Computed values

Th3Na [Pm-3m] / r²SCAN / near-Fermi-level density of states (DOS, window half-width ≈ 0.4 eV): 1.361 states/eV per atom